Computed values

r²SCAN+rVV10 predicts that the (010) surface of RbBiSiS4 in P21/c (ending in half a plane of S over half a plane of S and S, from the bulk band edges) has an ionization energy of 6.18 eV.

Experiment gives ZnSe (F-43m) an electron affinity of 3.9 eV. HSE06 gives the (10-10) surface plane of 6H-zinc monoselenide (a half layer of ZnSe termination above ZnSe, from the bulk band edges) an electron affinity of 3.95 eV.

r2SCAN predicts that the (1 0 0) surface plane of La3Si6N11 in P4bm (N termination above Si) has a filled surface states above valence top of 0.14 eV, an empty surface states below conduction bottom of 0.83 eV and a tensile surface stress averaged over directions of -0.3 N/m.

r2SCAN gives the (01-12) surface plane of Ga2Au2AgCa in P-3m1 (Au termination above Ga) an outer atoms move out from slab middle (Au) of -0.62 Å.